Calculated properties

Formula  Case  Functional  Remark  Result
hydroxylated α-cristobalite SiO2(101) (4.9 single silanols/nm²)  reaction O-H* + HfCl4 → O-HfCl3* + HCl, 1.63 nm² cell  optB88-vdW//r2SCAN+rVV10  r2SCAN+rVV10 missed its lab check on barriers; a higher saddle may lie on the way  barrier height measured from the adsorbed state 0.33 eV; ΔE‡ relative to the separated reactants -0.80 eV
clean TiN(100)  reaction PhNMe2 → C8H10N* + H* (by C-H scission, with the H going to the surface's N; PhNMe2 = N,N-dimethylaniline), 1.16 nm² cell  rev-vdW-DF2//r2SCAN+rVV10  r2SCAN+rVV10 missed its lab check on barriers  barrier height measured from the adsorbed state 1.43 eV; ΔE‡ relative to the separated reactants 0.23 eV
amorphous Al2O3 with 7.2 OH per nm²  reaction nPrCOOH → C4H7O2* + H* (by O-H scission; nPrCOOH = butanoic acid), 1.11 nm² cell  HSE06-D3(BJ)//r2SCAN+rVV10  r2SCAN+rVV10 missed its lab check on barriers; one patch of a glass that a learned potential made; the slab has a lower form  barrier height measured from the adsorbed state 0.39 eV; ΔE‡ relative to the separated reactants -1.11 eV
dimer-reconstructed Si(100)-(2×1) surface with each dimer atom capped by one Cl  etch step (*Ge)2(*GeCl)SiCl + HCl(g) → (*Ge)2SiCl2 + *GeHCl (HCl breaking the Si-Ge dimer bond; Ge in place of three of the site's Si neighbours), 1.18 nm² cell  ωB97M-V//r2SCAN+rVV10  r2SCAN+rVV10 missed its lab check on barriers  barrier height measured from the adsorbed state 1.96 eV; saddle-point energy relative to the separated reactants 1.79 eV; E_a,rev 1.78 eV
step-and-terrace 4H-SiC(0001) surface, H-covered, with a step height of one bilayer  reaction H* + H* → H2(g) (recombinative desorption) at two neighbouring atoms of a step's edge (C-H and C-H), 2.62 nm² cell  RPBE//r2SCAN+rVV10  r2SCAN+rVV10 missed its lab check on barriers; a higher saddle may lie on the way; a spin crossing wasn't calculated; the saddle covers only part of the step  activation energy barrier (E_a) 4.51 eV
(0001)-oriented β-Si3N4 covered by NH2 and NH species at respective areal densities of 6.0 and 6.0 per nm²  etch step (*N)2(*NH)SiBr + HF(g) + H2O(g) → (*N)2(*NH)SiF + HBr(g) + H2O(g) (HF replacing Br, with H2O as the proton's relay), 1.50 nm² cell  HSE06-D3(BJ)//r2SCAN+rVV10  r2SCAN+rVV10 missed its lab check on barriers; a higher saddle may lie on the way; the saddle covers only part of the step  barrier height ΔE‡ above the adsorbed pre-reaction complex 1.63 eV; saddle-point energy relative to the separated-reactant asymptote 0.49 eV; reverse barrier from the adsorbed products 1.65 eV
amorphous InGaZnO4 with 6.9 OH per nm²  etch step *In + *OH + HF(g) + H2O(g) → *In-F + H2O(g) + H2O(g) (HF turning OH into H2O, with H2O as the proton's relay, with its F going to In), 1.16 nm² cell  rev-vdW-DF2//r2SCAN+rVV10  not checked against measurements; a barrierless path may exist; a higher saddle may lie on the way; one patch of a glass that a learned potential made; the saddle covers only a later part of the step; the surface is metastable, as it has a lower form  barrier height measured from the adsorbed state 0.18 eV; saddle-point energy relative to the separated reactants -1.49 eV; effective activation energy E_a,eff (largest uphill climb from any state to a later one, desorption included) 1.22 eV
clean (111) facet of Cu  reaction BuNH2 → C4H10N* + H* (by N-H scission; BuNH2 = butylamine), 0.88 nm² cell  optB88-vdW//r2SCAN+rVV10  r2SCAN+rVV10 missed its lab check on barriers  barrier height measured from the adsorbed state 1.69 eV; ΔE‡ relative to the separated reactants 0.60 eV